Computed values

BaAg₂Al₂ in P4/nmm, tetragonal | vdW-DF-C09 | density of states within about 0.4 eV of the Fermi level 0.615 states/eV per atom
HfTi₂N₃ in C2/m, monoclinic | r2SCAN | lattice constant a 9.715 Å | lattice constant b 4.348 Å | lattice constant c 6.160 Å | density 8.496 g/cm³ | mean distance to the nearest neighbour 2.119 Å | β of the conventional cell 108.2 °
PtTe, (101) slab, approximately 14 Å thick, with O on the outermost Te sites | SOGGA | work function 5.29 eV
Pt₄Pd₅Ge₄ in I4/m, tetragonal | PET-OMat-S (machine-learned potential) | lowest optical phonon at the zone centre (negative if imaginary) 30.30 cm⁻¹
W2Re2SSe7 in P1, neutral W-on-Se antisite (site 3 of 7), 24-atom cell | mTASK (remark: doubtful: the cells may differ in a second way, such as a distortion that only some of them made, so their differences needn't come from the stated change) | density of states within about 0.4 eV of the Fermi level 0.313 states/eV per atom
zirconium fluoride in I4₁/amd, tetragonal, antimony-on-zirconium substitution, sublattice concentration 1/8 | LDA (remark: doubtful: it includes the strain energy of another functional's geometry) | substitution energy 8.73 eV
Ca2MnSbO6 in P21/m | r²SCAN+rVV10 (remark: not the ground state) | calculated widest gap near the Fermi level 0.414 eV | calculated gap between filled and empty levels 0.414 eV
Sc₂SbTe (11-20) in R3m, rhombohedral, slab thickness = 4.0 Å | rev-vdW-DF2 | work function 4.26 eV